Relaxed structures from a DFT study of these cases, among others:
- the reaction 1/2 N2(g) → N(surface) on initially bare CoSi2(111), ending in a Si-Co-Si trilayer, after adsorbing 0.9 N per nm²
- the reaction N(g) → N(surface) on initially bare CoSi2(111), ending in a Si-Co-Si trilayer, after adsorbing 0.9 N per nm²
- the reaction NH3(g) → N(surface) + 3/2 H2(g) on initially bare CoSi2(111), ending in a Si-Co-Si trilayer, after adsorbing 0.9 N per nm²
- the removal of one surface atom as Co(g) on initially bare CoSi2(111), ending in a Si-Co-Si trilayer, after adsorbing 0.9 N per nm²
- the removal of one surface atom as Co(g) on bare CoSi2(111), ending in a Si-Co-Si trilayer
- the reaction 1/2 N2(g) → N(surface) on initially bare CoSi2(111), ending in a Si-Co-Si trilayer, after adsorbing 3.6 N per nm²
- the reaction N(g) → N(surface) on initially bare CoSi2(111), ending in a Si-Co-Si trilayer, after adsorbing 3.6 N per nm²
- the reaction NH3(g) → N(surface) + 3/2 H2(g) on initially bare CoSi2(111), ending in a Si-Co-Si trilayer, after adsorbing 3.6 N per nm²

They can include metastable forms and reference structures, such as a clean host or a free molecule. Learned potentials proposed many of the starting structures, and made any amorphous part.

The surface at one coverage (Co27NSi54, net moment 0.8 μB), relaxed in r2SCAN+rVV10 with the first 27 atoms held:
82
Lattice="11.2586 0 0 -5.6293 9.7502 0 0 0 27" pbc="T T F"
Si 0 0 2
Si 3.753 0 2
Si 7.506 0 2
Si -1.876 3.25 2
Si 1.876 3.25 2
Si 5.629 3.25 2
Si -3.753 6.5 2
Si 0 6.5 2
Si 3.753 6.5 2
Co 0 2.167 2.766
Co 3.753 2.167 2.766
Co 7.506 2.167 2.766
Co -1.876 5.417 2.766
Co 1.876 5.417 2.766
Co 5.629 5.417 2.766
Co -3.753 8.667 2.766
Co 0 8.667 2.766
Co 3.753 8.667 2.766
Si 1.876 1.083 3.532
Si 5.629 1.083 3.532
Si 9.382 1.083 3.532
Si 0 4.333 3.532
Si 3.753 4.333 3.532
Si 7.506 4.333 3.532
Si -1.876 7.583 3.532
Si 1.876 7.583 3.532
Si 5.629 7.583 3.532
Si -0.026 2.165 5.032
Si 3.754 2.169 5.016
Si 7.534 2.164 5.032
Si 1.874 5.41 5.028
Si 5.633 5.41 5.029
Si -3.761 8.665 5.023
Si 0.01 8.664 5.025
Si 3.753 8.656 5.029
Si -1.875 5.449 5.062
Co 1.855 1.084 5.835
Co 5.656 1.084 5.835
Co 3.755 4.315 5.848
Co 1.868 7.576 5.838
Co 5.642 7.577 5.837
Co 9.384 1.061 5.88
Co 0 4.326 5.86
Co 7.51 4.327 5.86
Co -1.876 7.658 5.938
Si 3.756 0.084 6.556
Si 1.871 3.26 6.638
Si 5.64 3.261 6.638
Si 0.012 6.483 6.645
Si 3.756 6.506 6.62
Si 7.498 6.482 6.646
Si 9.384 3.235 6.663
Si 1.892 9.714 6.655
Si 5.619 9.716 6.654
Si 1.746 1.125 8.054
Si 5.763 1.126 8.054
Si 3.755 4.362 8.096
Si 1.895 7.554 8.108
Si 5.615 7.554 8.107
Si 9.383 1 8.186
Si 0.038 4.282 8.171
Si 7.47 4.282 8.171
Si -1.876 7.499 8.188
Co 0.009 6.467 8.941
Co 3.755 6.505 8.913
Co 7.499 6.466 8.943
Co 3.754 1.067 9.021
Co 1.943 3.163 9.002
Co 5.565 3.162 9.002
Co 9.383 3.206 8.957
Co -5.522 9.693 9.001
Co 1.77 9.692 9.002
N -1.877 9.005 9.473
Si -0.034 2.147 9.615
Si 7.543 2.146 9.615
Si -1.874 5.368 9.582
Si 1.902 5.393 9.593
Si 5.606 5.392 9.594
Si 3.752 8.668 9.638
Si -3.667 8.553 9.72
Si -0.088 8.554 9.721
Si 3.754 2.968 10.236

The surface at one coverage (Co27NSi54, net moment 0.8 μB), relaxed in r2SCAN+rVV10 with the first 27 atoms held:
82
Lattice="11.2586 0 0 -5.6293 9.7502 0 0 0 27" pbc="T T F"
Si 0 0 2
Si 3.753 0 2
Si 7.506 0 2
Si -1.876 3.25 2
Si 1.876 3.25 2
Si 5.629 3.25 2
Si -3.753 6.5 2
Si 0 6.5 2
Si 3.753 6.5 2
Co 0 2.167 2.766
Co 3.753 2.167 2.766
Co 7.506 2.167 2.766
Co -1.876 5.417 2.766
Co 1.876 5.417 2.766
Co 5.629 5.417 2.766
Co -3.753 8.667 2.766
Co 0 8.667 2.766
Co 3.753 8.667 2.766
Si 1.876 1.083 3.532
Si 5.629 1.083 3.532
Si 9.382 1.083 3.532
Si 0 4.333 3.532
Si 3.753 4.333 3.532
Si 7.506 4.333 3.532
Si -1.876 7.583 3.532
Si 1.876 7.583 3.532
Si 5.629 7.583 3.532
Si 3.742 2.19 5.032
Si 7.503 2.175 5.023
Si -1.869 5.417 5.029
Si 1.892 5.393 5.032
Si 5.639 5.422 5.029
Si -3.748 8.673 5.028
Si -0.001 8.665 5.016
Si 3.76 8.66 5.025
Si -0.027 2.15 5.062
Co 5.618 1.102 5.835
Co 7.517 4.326 5.837
Co -1.859 7.591 5.848
Co 1.889 7.56 5.835
Co 5.631 7.594 5.838
Co 9.318 1.046 5.938
Co 1.883 1.087 5.86
Co 0.008 4.333 5.86
Co 3.773 4.343 5.88
Si 3.741 0 6.638
Si -1.865 3.266 6.647
Si -0.004 6.486 6.638
Si 7.502 6.495 6.62
Si -5.608 9.749 6.645
Si 1.805 9.705 6.557
Si 1.891 3.256 6.663
Si 5.654 3.276 6.654
Si 3.792 6.505 6.655
Si 5.527 1.176 8.054
Si 7.524 4.361 8.107
Si 1.907 7.447 8.053
Si -1.901 7.568 8.096
Si 5.664 7.582 8.108
Si 1.94 1.076 8.171
Si 9.456 1.125 8.189
Si 0.027 4.39 8.171
Si 3.826 4.375 8.186
Co 0.033 0.009 8.941
Co -1.85 3.273 8.943
Co 7.502 6.495 8.913
Co 5.733 3.186 9.001
Co 1.915 3.271 8.957
Co 0.044 6.599 9.002
Co 3.75 6.621 9.002
Co 0.953 9.216 9.022
Co -1.768 9.736 9.002
N 8.151 0.374 9.472
Si 0.043 2.189 9.582
Si 3.753 2.206 9.615
Si -1.867 5.449 9.594
Si 1.913 5.395 9.616
Si 5.628 5.417 9.638
Si -3.72 8.656 9.593
Si 7.647 2.149 9.721
Si 3.807 8.799 9.721
Si -0.693 8.265 10.237

The surface at one coverage (Co27N4Si54, net moment 1.5 μB), relaxed in r2SCAN+rVV10 with the first 27 atoms held:
85
Lattice="11.2586 0 0 -5.6293 9.7502 0 0 0 27" pbc="T T F"
Si 0 0 2
Si 3.753 0 2
Si 7.506 0 2
Si -1.876 3.25 2
Si 1.876 3.25 2
Si 5.629 3.25 2
Si -3.753 6.5 2
Si 0 6.5 2
Si 3.753 6.5 2
Co 0 2.167 2.766
Co 3.753 2.167 2.766
Co 7.506 2.167 2.766
Co -1.876 5.417 2.766
Co 1.876 5.417 2.766
Co 5.629 5.417 2.766
Co -3.753 8.667 2.766
Co 0 8.667 2.766
Co 3.753 8.667 2.766
Si 1.876 1.083 3.532
Si 5.629 1.083 3.532
Si 9.382 1.083 3.532
Si 0 4.333 3.532
Si 3.753 4.333 3.532
Si 7.506 4.333 3.532
Si -1.876 7.583 3.532
Si 1.876 7.583 3.532
Si 5.629 7.583 3.532
Si -0.01 2.144 5.045
Si 3.753 2.181 5.03
Si 7.478 2.204 5.023
Si -1.888 5.418 5.035
Si 1.895 5.398 5.033
Si 5.63 5.415 5.023
Si 3.788 8.641 5.015
Si -3.743 8.665 5.03
Si -0.013 8.663 5.02
Co -0.004 4.322 5.831
Co 1.9 7.58 5.839
Co 1.893 1.073 5.856
Co 5.619 1.086 5.874
Co 9.32 1.056 5.863
Co 3.77 4.335 5.868
Co 7.498 4.349 5.882
Co -1.86 7.59 5.888
Co 5.653 7.579 5.866
Si 1.837 9.727 6.429
Si 0.006 0.009 6.589
Si 1.889 3.243 6.638
Si -1.875 3.255 6.597
Si 0.019 6.46 6.554
Si 3.797 6.489 6.631
Si 3.734 0.007 6.671
Si 5.641 3.267 6.662
Si 7.487 6.496 6.668
Si 1.932 7.457 8.037
Si 1.905 1.078 8.149
Si 5.499 1.137 8.09
Si 9.346 1.081 8.11
Si 0.035 4.352 8.118
Si -1.933 7.541 8.075
Si 5.67 7.554 8.139
Si 3.797 4.358 8.16
Si 7.496 4.396 8.166
Co 11.175 0.047 8.857
Co 1.881 3.249 8.946
Co 9.361 3.191 8.881
Co 0.052 6.554 8.858
Co 5.705 3.16 9.017
Co 3.742 6.609 8.984
Co 3.808 0.018 9.096
Co -3.71 6.596 9.099
Co 0.755 9.058 9.237
N 7.992 0.285 9.463
Si -0.003 2.197 9.525
Si 3.717 2.252 9.622
Si -1.822 5.228 9.627
Si 1.902 5.372 9.554
Si 5.574 5.379 9.637
N -0.809 8.102 9.592
Si 7.609 2.099 9.668
Si 3.749 8.8 9.659
Si -4.055 8.831 9.769
Si -2.141 7.701 10.651
N -2.491 6.097 10.944
N -2.846 9.209 10.943

The surface at one coverage (Co27N4Si54, net moment 2.3 μB), relaxed in r2SCAN+rVV10 with the first 27 atoms held:
85
Lattice="11.2586 0 0 -5.6293 9.7502 0 0 0 27" pbc="T T F"
Si 0 0 2
Si 3.753 0 2
Si 7.506 0 2
Si -1.876 3.25 2
Si 1.876 3.25 2
Si 5.629 3.25 2
Si -3.753 6.5 2
Si 0 6.5 2
Si 3.753 6.5 2
Co 0 2.167 2.766
Co 3.753 2.167 2.766
Co 7.506 2.167 2.766
Co -1.876 5.417 2.766
Co 1.876 5.417 2.766
Co 5.629 5.417 2.766
Co -3.753 8.667 2.766
Co 0 8.667 2.766
Co 3.753 8.667 2.766
Si 1.876 1.083 3.532
Si 5.629 1.083 3.532
Si 9.382 1.083 3.532
Si 0 4.333 3.532
Si 3.753 4.333 3.532
Si 7.506 4.333 3.532
Si -1.876 7.583 3.532
Si 1.876 7.583 3.532
Si 5.629 7.583 3.532
Si -0.002 2.165 4.941
Si 3.763 2.197 4.972
Si 7.486 2.174 5.029
Si -1.883 5.448 4.974
Si 1.907 5.42 4.966
Si 5.63 5.434 5.001
Si -3.771 8.616 4.97
Si 0.025 8.644 5.033
Si 3.772 8.642 4.954
Co 9.362 1.102 5.842
Co 1.868 1.101 5.853
Co -0.002 4.332 5.871
Co 5.642 7.549 5.923
Co 1.925 7.561 5.896
Co 5.618 1.085 5.97
Co 3.788 4.331 5.957
Co 7.509 4.38 5.956
Co -1.871 7.59 5.968
Si -1.891 9.744 6.348
Si 1.868 3.223 6.546
Si 9.355 3.264 6.464
Si 0.055 6.542 6.5
Si 1.835 9.728 6.51
Si 5.669 3.239 6.557
Si 5.632 9.73 6.57
Si 7.475 6.543 6.797
Si 3.787 6.518 6.866
Co -0.048 2.171 7.3
Co 1.857 5.325 7.315
Co -1.805 5.425 7.344
Co -3.699 8.77 7.349
Co 3.751 8.754 7.274
Co 3.756 2.089 7.398
Co 5.68 5.268 7.559
Si 9.273 1.142 8.123
Si 1.89 1.155 8.243
Si 5.431 0.932 8.298
Si 3.686 4.092 8.315
Si -0.001 4.259 8.271
Si 7.699 4.341 8.328
Co 5.622 7.548 8.475
Si -1.926 7.966 8.451
Co -0.052 0.151 8.923
N -0.598 9.073 8.99
Si 1.796 5.977 9.331
Si 7.431 1.192 9.546
Si 3.536 8.378 9.459
Si -1.279 6.001 9.594
Si -0.401 2.341 9.726
Si 4.552 5.667 9.746
Si -3.957 8.535 9.774
Si 6.748 6.096 9.885
Si 0.606 8.363 9.891
N 0.39 6.705 10.096
N 3.176 6.727 10.08
N 2.024 9.23 10.142
Si 8.584 3.107 10.159
Si -2.772 5.23 11.293

The surface at one coverage (Co27N9Si54, net moment 1.6 μB), relaxed in r2SCAN+rVV10 with the first 27 atoms held:
90
Lattice="11.2586 0 0 -5.6293 9.7502 0 0 0 27" pbc="T T F"
Si 0 0 2
Si 3.753 0 2
Si 7.506 0 2
Si -1.876 3.25 2
Si 1.876 3.25 2
Si 5.629 3.25 2
Si -3.753 6.5 2
Si 0 6.5 2
Si 3.753 6.5 2
Co 0 2.167 2.766
Co 3.753 2.167 2.766
Co 7.506 2.167 2.766
Co -1.876 5.417 2.766
Co 1.876 5.417 2.766
Co 5.629 5.417 2.766
Co -3.753 8.667 2.766
Co 0 8.667 2.766
Co 3.753 8.667 2.766
Si 1.876 1.083 3.532
Si 5.629 1.083 3.532
Si 9.382 1.083 3.532
Si 0 4.333 3.532
Si 3.753 4.333 3.532
Si 7.506 4.333 3.532
Si -1.876 7.583 3.532
Si 1.876 7.583 3.532
Si 5.629 7.583 3.532
Si 0.006 2.17 4.94
Si 3.757 2.168 4.962
Si 7.504 2.2 5.042
Si -1.834 5.417 4.983
Si 1.888 5.422 4.963
Si 5.617 5.46 4.967
Si -3.774 8.646 4.99
Si 3.787 8.612 4.971
Si -0.016 8.619 5.074
Co 9.39 1.098 5.785
Co 3.747 4.326 5.839
Co 1.872 1.081 5.859
Co -0.006 4.336 5.899
Co 7.555 4.47 5.9
Co 1.909 7.55 5.903
Co -1.989 7.495 5.96
Co 5.716 7.547 5.968
Co 5.623 1.086 6.074
Si 5.67 3.279 6.432
Si 1.85 3.265 6.533
Si 9.312 3.298 6.529
Si -1.877 9.684 6.466
Si 1.845 9.717 6.507
Si -0.002 6.529 6.592
Si -5.582 9.713 6.59
Si 3.802 6.552 6.926
Co -0.06 2.187 7.304
Co 3.661 2.184 7.304
Co 5.621 5.286 7.285
Co 3.776 8.767 7.295
Co 1.921 5.375 7.355
Si 7.501 6.481 7.381
Co -3.656 8.793 7.505
Co -1.787 5.382 7.567
Si 9.301 1.136 7.955
Si 1.854 1.234 8.211
Si 3.645 4.204 8.228
Si 0.099 4.296 8.215
Si 5.282 1.411 8.439
Co 5.633 7.537 8.522
Co -0.089 0.284 9.014
Si 6.067 4.129 9.247
Si -2.111 8.721 9.213
N 6.406 2.401 9.367
Si -1.116 6.641 9.356
N 4.933 0.044 9.503
Si 1.753 6.105 9.477
Si 3.532 8.641 9.492
Si 7.951 1.696 9.638
N 0.513 7.323 9.632
Si -2.412 4.544 9.846
N 4.406 4.465 9.821
Si -0.461 2.368 9.855
Si 0.698 8.945 9.87
Si 4.569 6.196 10.029
Si -4.216 8.712 10.026
N 3.088 7.034 10.202
N 2.145 9.726 10.188
N 9.097 2.853 10.256
N 7.227 4.941 10.27
Si 0.321 4.529 10.704
N -1.218 5.47 10.709
Si 6.619 6.529 10.857

The surface at one coverage (Co27N14Si54, net moment 0.5 μB), relaxed in r2SCAN+rVV10 with the first 27 atoms held:
95
Lattice="11.2586 0 0 -5.6293 9.7502 0 0 0 27" pbc="T T F"
Si 0 0 2
Si 3.753 0 2
Si 7.506 0 2
Si -1.876 3.25 2
Si 1.876 3.25 2
Si 5.629 3.25 2
Si -3.753 6.5 2
Si 0 6.5 2
Si 3.753 6.5 2
Co 0 2.167 2.766
Co 3.753 2.167 2.766
Co 7.506 2.167 2.766
Co -1.876 5.417 2.766
Co 1.876 5.417 2.766
Co 5.629 5.417 2.766
Co -3.753 8.667 2.766
Co 0 8.667 2.766
Co 3.753 8.667 2.766
Si 1.876 1.083 3.532
Si 5.629 1.083 3.532
Si 9.382 1.083 3.532
Si 0 4.333 3.532
Si 3.753 4.333 3.532
Si 7.506 4.333 3.532
Si -1.876 7.583 3.532
Si 1.876 7.583 3.532
Si 5.629 7.583 3.532
Si 0.05 2.199 4.968
Si 3.824 2.164 5.002
Si 7.505 2.186 4.975
Si -1.851 5.405 5.013
Si 1.858 5.361 4.976
Si 5.601 5.416 5.044
Si 0.014 8.632 4.994
Si -3.748 8.675 4.967
Si 3.714 8.692 4.951
Co 1.907 1.117 5.84
Co 9.463 1.177 5.81
Co 1.914 7.452 5.84
Co 5.612 7.625 5.832
Co 0 4.317 5.948
Co 3.709 4.338 5.911
Co 7.532 4.349 5.864
Co -1.897 7.535 5.93
Co 5.714 1.042 5.979
Si 9.332 3.272 6.611
Si -0.03 6.502 6.645
Si -1.834 9.745 6.575
Si 5.582 9.727 6.593
Si 5.629 3.389 6.737
Si 7.422 6.442 6.652
Si 1.916 3.273 6.872
Si 3.872 6.48 6.881
Si 7.759 1.167 7.203
Co 3.553 8.814 7.223
Si 1.051 8.898 7.236
Co -3.742 8.715 7.295
Co 0.017 2.116 7.385
Co 3.734 2.15 7.383
Co 1.878 5.428 7.414
Co -1.892 5.382 7.668
Si 1.854 1.083 8.155
Si 0.06 4.26 8.219
Co 5.727 7.21 8.158
Co 4.209 4.575 8.305
Co 5.496 9.528 8.897
Si 7.493 6.374 9.096
Si -2.68 8.896 9.37
Si 3.29 8.879 9.446
Si 7.485 1.585 9.493
Si 4.394 1.663 9.471
Si 0.374 8.876 9.485
Si -0.765 1.783 9.568
Si 5.907 4.008 9.571
Si 1.733 6.269 9.575
Si -2.361 4.189 9.674
Si 4.553 6.521 9.716
Si -1.208 6.38 9.754
N -1.139 9.678 9.778
N 1.703 0.289 9.869
N 5.989 2.336 9.928
N 8.908 2.476 9.937
N 7.326 4.827 9.947
N 0.284 7.219 9.964
N -2.625 7.336 10.065
N 3.074 7.276 10.13
N 1.826 9.704 10.075
Si 3.093 4.016 10.231
N 4.585 4.888 10.373
Si 0.24 4.114 10.557
N 3.224 2.387 10.67
N 1.747 4.909 10.784
N -1.233 4.964 10.829
N 0.31 2.424 10.858
Si 1.775 1.513 11.127

The surface at one coverage (Co27N14Si54), relaxed in r2SCAN+rVV10 with the first 27 atoms held:
95
Lattice="11.2586 0 0 -5.6293 9.7502 0 0 0 27" pbc="T T F"
Si 0 0 2
Si 3.753 0 2
Si 7.506 0 2
Si -1.876 3.25 2
Si 1.876 3.25 2
Si 5.629 3.25 2
Si -3.753 6.5 2
Si 0 6.5 2
Si 3.753 6.5 2
Co 0 2.167 2.766
Co 3.753 2.167 2.766
Co 7.506 2.167 2.766
Co -1.876 5.417 2.766
Co 1.876 5.417 2.766
Co 5.629 5.417 2.766
Co -3.753 8.667 2.766
Co 0 8.667 2.766
Co 3.753 8.667 2.766
Si 1.876 1.083 3.532
Si 5.629 1.083 3.532
Si 9.382 1.083 3.532
Si 0 4.333 3.532
Si 3.753 4.333 3.532
Si 7.506 4.333 3.532
Si -1.876 7.583 3.532
Si 1.876 7.583 3.532
Si 5.629 7.583 3.532
Si 0.021 8.653 4.949
Si 3.778 8.675 4.911
Si -0.003 2.161 4.968
Si 3.739 2.176 4.982
Si 7.491 2.15 5.037
Si -1.894 5.401 5.04
Si 1.917 5.41 4.971
Si 5.629 5.43 5.015
Si -3.777 8.684 4.984
Co 1.886 1.112 5.837
Co 1.908 7.536 5.831
Co -1.906 7.624 5.846
Co 5.594 1.036 5.893
Co 9.354 1.122 5.896
Co 0.051 4.328 5.878
Co 7.481 4.319 5.895
Co 3.778 4.35 5.925
Co 5.632 7.545 5.936
Si -0.084 6.437 6.486
Si 7.458 0.026 6.606
Si 5.687 3.213 6.583
Si -3.691 6.476 6.632
Si -1.878 3.379 6.679
Si 1.848 3.302 6.821
Si 3.837 6.48 6.84
Si 5.534 9.745 6.766
Si -1.804 9.654 6.969
Co 3.643 8.654 7.14
Co -0.01 2.167 7.281
Co 0.078 8.526 7.264
Co -3.825 8.782 7.35
Co 3.825 2.116 7.356
Co 1.872 5.5 7.416
Co 5.732 5.317 7.646
Si 1.85 1.171 8.116
Si 3.72 4.279 8.173
Co -2.019 7.469 8.269
Co -0.187 4.455 8.364
Si -0.256 6.523 8.925
Si -3.653 6.341 9.078
Si -2.011 3.96 9.24
Si 3.691 8.818 9.326
Si 0.713 8.858 9.37
Si -0.454 1.646 9.459
Si 4.732 1.639 9.462
Si 6.3 4.136 9.545
Si 2.213 6.254 9.644
Si -4.652 8.869 9.589
N 6.339 2.391 9.745
Si 5.076 6.276 9.746
Si 7.764 1.543 9.934
N 9.206 2.345 9.907
N 7.892 4.771 9.854
Si -2.005 8.774 9.919
N 2.201 9.647 9.9
N 5.085 9.693 9.929
N 3.644 7.187 10.015
N 5.022 0.02 10.102
N 6.453 7.225 10.07
N 0.856 7.257 10.058
Si 0.805 3.969 10.157
Si 2.154 1.457 10.429
Si 3.644 4.014 10.486
N 3.619 2.313 10.732
N 0.696 2.353 10.716
N -3.364 9.499 10.704
N 2.149 4.844 10.786
N 5.153 4.801 10.756

The surface at one coverage (Co27N14Si54), relaxed in r2SCAN+rVV10 with the first 27 atoms held:
95
Lattice="11.2586 0 0 -5.6293 9.7502 0 0 0 27" pbc="T T F"
Si 0 0 2
Si 3.753 0 2
Si 7.506 0 2
Si -1.876 3.25 2
Si 1.876 3.25 2
Si 5.629 3.25 2
Si -3.753 6.5 2
Si 0 6.5 2
Si 3.753 6.5 2
Co 0 2.167 2.766
Co 3.753 2.167 2.766
Co 7.506 2.167 2.766
Co -1.876 5.417 2.766
Co 1.876 5.417 2.766
Co 5.629 5.417 2.766
Co -3.753 8.667 2.766
Co 0 8.667 2.766
Co 3.753 8.667 2.766
Si 1.876 1.083 3.532
Si 5.629 1.083 3.532
Si 9.382 1.083 3.532
Si 0 4.333 3.532
Si 3.753 4.333 3.532
Si 7.506 4.333 3.532
Si -1.876 7.583 3.532
Si 1.876 7.583 3.532
Si 5.629 7.583 3.532
Si 3.699 8.643 4.928
Si -0.003 2.188 4.958
Si 3.779 2.197 4.978
Si 7.507 2.16 5.029
Si -1.855 5.395 4.969
Si 1.878 5.428 4.985
Si 5.629 5.416 5.012
Si -3.772 8.643 5.041
Si 0.029 8.646 4.955
Co 0.041 4.336 5.832
Co -1.859 7.536 5.847
Co 1.886 1.125 5.881
Co 5.642 1.112 5.854
Co 9.379 1.072 5.87
Co 3.759 4.349 5.922
Co 7.476 4.358 5.923
Co 1.849 7.574 5.909
Co 5.608 7.566 5.887
Si -1.989 9.707 6.521
Si 9.332 3.195 6.558
Si 5.677 3.264 6.613
Si 3.759 6.537 6.696
Si -3.74 6.564 6.665
Si 1.858 9.73 6.667
Si -5.428 9.675 6.816
Si 1.901 3.184 6.864
Si -0.045 6.603 6.97
Co 3.831 8.762 7.167
Co -0.04 2.163 7.265
Co -1.825 5.28 7.32
Co -0.107 8.804 7.251
Co 3.832 2.124 7.401
Co 1.859 5.468 7.377
Co 5.624 5.511 7.641
Si 0.035 4.261 8.106
Si 3.719 4.315 8.171
Co -2.058 7.512 8.272
Co 1.869 0.851 8.383
Si -2.025 9.491 8.965
Si -3.864 6.706 9.105
Si 3.395 9.228 9.266
Si -5.158 9.314 9.312
Si 0.497 9.205 9.35
Si -0.679 2.014 9.452
Si -2.178 4.598 9.507
Si 1.926 6.562 9.517
Si 4.584 2.035 9.574
Si 4.826 6.681 9.625
Si 6.067 4.543 9.668
N 7.586 0.343 9.798
N 3.351 7.554 9.82
Si 7.597 2.002 9.927
N 6.141 2.817 9.942
N 9.03 2.841 9.863
Si -0.907 6.896 9.917
N 6.193 7.721 9.899
N 10.332 0.348 9.987
N 4.822 0.378 10.056
N 7.58 5.233 10.066
N 0.64 7.618 10.111
Si 1.937 1.968 10.174
Si 0.449 4.402 10.412
Si 3.409 4.402 10.487
N 0.484 2.696 10.71
N 1.923 5.228 10.747
N -0.981 5.349 10.671
N 3.379 2.691 10.773
N 4.854 5.298 10.757

The surface at one coverage (Co27N18Si54), relaxed in r2SCAN+rVV10 with the first 27 atoms held:
99
Lattice="11.2586 0 0 -5.6293 9.7502 0 0 0 27" pbc="T T F"
Si 0 0 2
Si 3.753 0 2
Si 7.506 0 2
Si -1.876 3.25 2
Si 1.876 3.25 2
Si 5.629 3.25 2
Si -3.753 6.5 2
Si 0 6.5 2
Si 3.753 6.5 2
Co 0 2.167 2.766
Co 3.753 2.167 2.766
Co 7.506 2.167 2.766
Co -1.876 5.417 2.766
Co 1.876 5.417 2.766
Co 5.629 5.417 2.766
Co -3.753 8.667 2.766
Co 0 8.667 2.766
Co 3.753 8.667 2.766
Si 1.876 1.083 3.532
Si 5.629 1.083 3.532
Si 9.382 1.083 3.532
Si 0 4.333 3.532
Si 3.753 4.333 3.532
Si 7.506 4.333 3.532
Si -1.876 7.583 3.532
Si 1.876 7.583 3.532
Si 5.629 7.583 3.532
Si 3.767 2.227 4.944
Si 0.057 8.656 4.935
Si -0.036 2.164 4.976
Si 7.514 2.173 5.037
Si -1.895 5.42 5.002
Si 1.865 5.406 4.956
Si 5.636 5.434 5.003
Si 3.771 8.635 4.982
Si -3.752 8.663 4.991
Co 1.852 1.086 5.842
Co 5.671 7.597 5.843
Co 5.665 1.105 5.867
Co 9.367 1.069 5.902
Co -0.066 4.319 5.862
Co 7.52 4.337 5.916
Co 3.759 4.455 5.906
Co 1.95 7.506 5.886
Co -1.867 7.584 5.889
Si 1.881 3.231 6.629
Si 9.316 3.248 6.617
Si -0.051 6.484 6.634
Si 1.89 9.738 6.613
Si 5.624 3.305 6.687
Si -3.695 6.508 6.703
Si -1.8 9.737 6.757
Si 5.587 9.748 6.778
Co 3.769 2.153 7.172
Co 1.731 5.318 7.238
Co 0.066 8.65 7.172
Co 3.723 8.613 7.324
Co -0.061 2.152 7.36
Co 5.706 5.456 7.401
Co -3.728 8.732 7.362
Si 3.676 6.346 7.533
Co -1.859 5.437 7.613
Si 1.9 1.171 8.138
Si 0.005 4.239 8.187
Si 5.587 7.69 8.17
N 2.694 5.672 8.872
Co -3.76 6.668 8.991
Si 4.379 2.031 9.324
Si 0.259 9.218 9.29
Si 3.314 9.129 9.55
Si -0.819 1.912 9.588
Si 5.88 4.64 9.594
Si -1.134 6.634 9.632
Si -2.398 4.489 9.68
N 7.37 0.305 9.798
N 5.919 2.816 9.762
N 0.374 7.528 9.84
Si -2.68 9.246 9.801
N 4.497 0.358 9.901
Si 7.363 1.975 9.877
N 8.857 2.731 9.852
N 5.916 7.661 9.856
N -2.423 7.624 9.994
N 7.386 5.106 10.141
Si 1.858 6.703 10.099
N 10.251 0.324 10.237
Si 3.124 4.592 10.309
Si 1.775 1.852 10.403
N 3.18 2.876 10.377
Si 0.293 4.364 10.584
N 3.134 7.713 10.567
N -1.163 5.225 10.727
N 4.645 5.266 10.738
N 0.317 2.661 10.802
N 1.791 0.201 10.95
Si 5.899 9.065 11.026
N 1.685 5.234 11.082
Si 4.726 7.008 11.06
N 5.328 8.05 12.231

The surface at one coverage (Co27N18Si54, net moment 3.8 μB), relaxed in r2SCAN+rVV10 with the first 27 atoms held:
99
Lattice="11.2586 0 0 -5.6293 9.7502 0 0 0 27" pbc="T T F"
Si 0 0 2
Si 3.753 0 2
Si 7.506 0 2
Si -1.876 3.25 2
Si 1.876 3.25 2
Si 5.629 3.25 2
Si -3.753 6.5 2
Si 0 6.5 2
Si 3.753 6.5 2
Co 0 2.167 2.766
Co 3.753 2.167 2.766
Co 7.506 2.167 2.766
Co -1.876 5.417 2.766
Co 1.876 5.417 2.766
Co 5.629 5.417 2.766
Co -3.753 8.667 2.766
Co 0 8.667 2.766
Co 3.753 8.667 2.766
Si 1.876 1.083 3.532
Si 5.629 1.083 3.532
Si 9.382 1.083 3.532
Si 0 4.333 3.532
Si 3.753 4.333 3.532
Si 7.506 4.333 3.532
Si -1.876 7.583 3.532
Si 1.876 7.583 3.532
Si 5.629 7.583 3.532
Si 1.84 5.278 4.94
Si -1.867 5.436 4.942
Si 3.607 2.193 5.014
Si 7.545 2.201 4.966
Si 0.002 2.302 4.954
Si 5.543 5.502 4.994
Si 0.088 8.634 5.021
Si 3.743 8.607 4.975
Si -3.719 8.675 5.033
Co 5.694 1.087 5.812
Co 2.018 7.284 5.805
Co 9.729 0.975 5.851
Co 1.566 1.078 5.869
Co 7.52 4.315 5.859
Co 0.028 4.351 5.9
Co -1.862 7.562 5.881
Co 3.649 4.455 6.045
Co 5.618 7.714 5.951
Si -0.002 6.488 6.392
Si 5.467 3.159 6.685
Si 7.696 0.549 6.809
Si 1.897 3.312 6.801
Si 8.93 2.864 7.022
Si -3.71 6.764 6.982
Si -1.096 9.329 7.137
Co 3.729 1.756 7.249
Co -2.011 5.232 7.174
Co 5.88 5.255 7.253
Si 3.983 6.455 7.266
Co 3.518 8.666 7.334
Co -0.139 2.393 7.526
Co -3.339 8.989 7.53
Si 5.497 9.731 7.476
Si 1.561 7.845 7.847
N 7.775 1.873 7.965
Co 1.892 5.556 8.01
Si 1.724 1.34 8.187
Si -0.063 4.494 8.225
N 0.17 8.794 8.274
Co 5.798 7.571 8.367
N -1.383 5.351 9.113
Si 4.341 1.95 9.439
Si 5.866 4.479 9.438
Si 7.384 1.962 9.624
Si -0.939 2.068 9.747
Si -2.598 9.146 9.679
Si 3.223 9.246 9.674
N 5.86 2.767 9.849
Co -4.727 9.671 9.764
Si 2.848 4.479 9.902
Si -3.954 6.848 9.868
Si 0.242 9.213 9.938
N 10.193 0.436 10.127
Si 4.531 6.877 10.12
N 4.416 0.342 10.192
N 7.339 0.326 10.196
N 8.776 2.825 10.242
Si 1.72 6.727 10.175
N 2.998 2.776 10.314
Si -2.402 4.485 10.335
N 4.445 5.159 10.273
N 7.3 5.174 10.26
Si -1.087 6.598 10.421
N -2.472 7.557 10.379
N 5.97 7.753 10.404
N 0.281 7.589 10.646
N 3.112 7.691 10.572
Si 1.646 1.741 10.727
N 0.249 2.783 10.969
N 1.703 5.213 11.104
Si 0.271 4.391 11.378
N -1.207 5.2 11.529
